{"formula": "uncovered (110) face of molybdenum", "case": "S atom (in C4H9S; bonded to C, and to 3 Mo of the surface) of reacted BuSH (split into C4H9S (on Mo) and H (on Mo)), at a coverage of 0.89/nm²", "xc": "RPBE ΔSCF on r²SCAN+rVV10 geometries", "remark": "its lab check passed, but had no case like this; other products may be lower", "S 2p3/2 binding energy (referenced to the Fermi level, calibrated to one measured line) [eV]": 162.75}
{"formula": "hexagonal La₂O₃(0001) hydroxylated to 10.0 OH groups/nm²", "case": "S atom (in C2H5S; bonded to C, and to La of the surface; accepting 4 H bonds from O) of reacted EtSH (split into C2H5S (on La) and H (on O)), at a coverage of 0.83/nm²", "xc": "PBEsol ΔSCF on r²SCAN+rVV10 geometries", "remark": "its lab check passed, but had no case like this; one of several forms of this termination; the surface is metastable, as it has a lower form; other products may be lower; a little less sure, as it converged slowly", "S 2p3/2 binding energy (referenced to the vacuum level of the adsorbate-free surface, calibrated to one measured line) [eV]": 165.02}
{"formula": "Ru(0001)-p(2×2)-O (θ = 1/4, hcp sites)", "case": "S atom (in F3S, which has no bond to the surface; bonded to 3 F) of reacted SF6 (split into F3S (with no bond to the surface) and 3 × F (on Ru)), at a coverage of 0.99/nm²", "xc": "r²SCAN ΔSCF on r²SCAN+rVV10 geometries", "remark": "its lab check passed, but had no case like this; other products may be lower; a charge-transfer final state, so the main line may lie higher", "S 2p3/2 binding energy (referenced to the Fermi level, calibrated to one measured line) [eV]": 168.49}
{"formula": "pristine (0001) facet of α-phase Al₂O₃", "case": "S atom (bonded to 2 C) of intact adsorbed thiophene, at a coverage of 0.73/nm²", "xc": "HSE06 ΔSCF on r²SCAN+rVV10 geometries", "remark": "its lab check passed, but had no case like this", "S 2p3/2 binding energy (referenced to the vacuum level of the adsorbate-free surface, calibrated to one measured line) [eV]": 170.00}
{"formula": "clean TiN(100) surface", "case": "S atom (bonded to 2 C, and to Ti of the surface) of intact adsorbed thiophene, at a coverage of 0.86/nm²", "xc": "PBEsol ΔSCF on r²SCAN+rVV10 geometries", "remark": "its lab check passed, but had no case like this", "S 2p3/2 binding energy (referenced to the Fermi level, calibrated to one measured line) [eV]": 163.11}
{"formula": "Si(100)-(2×1) with two H atoms per dimer, one at each end", "case": "S atom (in F2S; bonded to 2 F, and to 2 Si of the surface) of reacted SF4 (split into F2S (on Si) and 2 × F (on Si)), at a coverage of 0.85/nm²", "xc": "HSE06 ΔSCF on r²SCAN+rVV10 geometries", "remark": "its lab check passed, but had no case like this; other products may be lower; less sure, as electrons probably drifted into a level that the hole pulls down", "S 2p3/2 binding energy (referenced to the vacuum level of the adsorbate-free surface, calibrated to one measured line) [eV]": 169.20}
{"formula": "dried amorphous SiO₂ substrate with exposed, strained silicon sites and 1.4 × 10¹⁴ free OH groups per cm²", "case": "S atom (bonded to 3 O and C) of intact adsorbed MeSO3H, at a coverage of 0.69/nm²", "xc": "r²SCAN ΔSCF on r²SCAN+rVV10 geometries", "remark": "its lab check passed, but had no case like this; one small patch, and a learned potential made the glass; the surface is metastable, as it has a lower form; at best metastable, as a reacted form is lower", "S 2p3/2 binding energy (referenced to the vacuum level of the adsorbate-free surface, calibrated to one measured line) [eV]": 175.77}
{"formula": "clean (1̄11)-oriented monoclinic HfO₂ surface", "case": "S atom (bonded to 2 H, and to Hf of the surface; donating an H bond to O) of intact adsorbed H2S, at a coverage of 0.76/nm²", "xc": "HSE06 ΔSCF on r²SCAN+rVV10 geometries", "remark": "its lab check passed, but had no case like this; at best metastable, as a reacted form is lower", "S 2p3/2 binding energy (referenced to the vacuum level of the adsorbate-free surface, calibrated to one measured line) [eV]": 168.90}
{"formula": "uncovered (110) face of tungsten", "case": "S atom (in C4H9S; bonded to C, and to 3 W of the surface) of reacted BuSH (split into C4H9S (on W) and H (on W)), at a coverage of 0.88/nm²", "xc": "RPBE ΔSCF on r²SCAN+rVV10 geometries", "remark": "its lab check passed, but had no case like this; other products may be lower", "S 2p3/2 binding energy (referenced to the Fermi level, calibrated to one measured line) [eV]": 162.99}
{"formula": "bare RuAl(110)", "case": "S atom (in F3S; bonded to 3 F, and to Ru of the surface) of reacted SF6 (split into F3S (on Ru), 2 × F (on Al and Ru) and F (on Al)), coverage 1.00 per nm²", "xc": "PBEsol ΔSCF on r²SCAN+rVV10 geometries", "remark": "its lab check passed, but had no case like this; other products may be lower", "S 2p3/2 binding energy (referenced to the Fermi level, calibrated to one measured line) [eV]": 166.89}
{"formula": "Ir(111) slab with a p(2×2) array of O adatoms in threefold fcc positions (¼ monolayer)", "case": "S atom (bonded to 3 Ir of the surface) of adsorbed atomic S, at a coverage of 0.98/nm²", "xc": "r²SCAN ΔSCF on r²SCAN+rVV10 geometries", "S 2p3/2 binding energy (referenced to the Fermi level, calibrated to one measured line) [eV]": 161.95}
{"formula": "uncovered (111) face of rhodium", "case": "S atom (bonded to 2 C, and to Rh of the surface) of intact adsorbed thiophene, at a coverage of 1.01/nm²", "xc": "r²SCAN ΔSCF on r²SCAN+rVV10 geometries", "remark": "its lab check passed, but had no case like this; at best metastable, as a reacted form is lower", "S 2p3/2 binding energy (referenced to the Fermi level, calibrated to one measured line) [eV]": 163.58}